Calculated properties

| Formula | Symmetry | Functional | Result |
|---|---|---|---|
| WTeCl9 | P-1 | r2SCAN+U+rVV10 | elastic tensor component C44 10.6 GPa; elastic tensor component C55 5.4 GPa; elastic tensor component C66 6.8 GPa; elastic tensor component C14 0.0 GPa; elastic tensor component C15 2.3 GPa; elastic tensor component C16 -0.8 GPa |
| Ba5As2OSe | Cmc21 | r2SCAN+rVV10 | elastic tensor component C11 68.7 GPa; elastic tensor component C12 25.7 GPa; elastic tensor component C13 29.7 GPa; elastic tensor component C22 46.1 GPa; elastic tensor component C23 16.0 GPa; elastic tensor component C33 46.6 GPa |
| C12H20N6O2 | P-1, #2 | r2SCAN+rVV10 | elastic tensor component C11 28.9 GPa; elastic tensor component C12 10.2 GPa; elastic tensor component C13 5.6 GPa; elastic tensor component C22 20.5 GPa; elastic tensor component C23 7.9 GPa; elastic tensor component C33 20.7 GPa |
| Pd6BP | R-3 | DFT-r2SCAN | elastic tensor component C11 210 GPa; elastic tensor component C12 154 GPa; elastic tensor component C13 138 GPa; elastic tensor component C33 182 GPa; elastic tensor component C44 53.6 GPa; elastic tensor component C14 -13.0 GPa |
| SrRuF6 | P-1, #2 | DFT-r2SCAN | elastic tensor component C44 29.8 GPa; elastic tensor component C55 33.8 GPa; elastic tensor component C66 24.9 GPa; elastic tensor component C14 3.7 GPa; elastic tensor component C15 3.2 GPa; elastic tensor component C16 0.9 GPa |
| Ba2(NO3)(OH)3 | P-62m | DFT-r2SCAN | elastic tensor component C11 76.4 GPa; elastic tensor component C12 42.7 GPa; elastic tensor component C13 28.4 GPa; elastic tensor component C33 91.5 GPa; elastic tensor component C44 10.2 GPa |
| Sr2ZnPN | P21/m, #11 | DFT-r2SCAN | elastic tensor component C46 3.7 GPa |
| YCrTiO5 | Pbam | r2SCAN+U | elastic tensor component C44 83.4 GPa; elastic tensor component C55 89.8 GPa; elastic tensor component C66 87.9 GPa |
| La4YSb5 | I4/m | r2SCAN+rVV10 | elastic tensor component C11 128 GPa; elastic tensor component C12 31.2 GPa; elastic tensor component C13 16.4 GPa; elastic tensor component C33 142 GPa; elastic tensor component C44 22.0 GPa; elastic tensor component C66 36.7 GPa |
| Ca3Ag4Al7 | C2/m, #12 | DFT-r2SCAN | elastic tensor component C46 -1.8 GPa |
| Ca2MnRh2 | Immm, #71 | DFT-r2SCAN | elastic tensor component C11 126 GPa; elastic tensor component C12 82.3 GPa; elastic tensor component C13 45.2 GPa; elastic tensor component C22 142 GPa; elastic tensor component C23 42.9 GPa; elastic tensor component C33 111 GPa |
| SrNb3Se6 | P63/mcm, #193 | r2SCAN+rVV10 | elastic tensor component C11 133 GPa; elastic tensor component C12 37.9 GPa; elastic tensor component C13 26.5 GPa; elastic tensor component C33 86.6 GPa; elastic tensor component C44 24.1 GPa |